DFT results

We ran GGA-PBEsol on 2H-AlP(11-20) (t_film = 7.7 Å) and found that its CBM depth below vacuum is 4.1 eV.